DFT results

rock-salt RbF, at 3 GPa / rSCAN / mean electron mass 0.46 m_e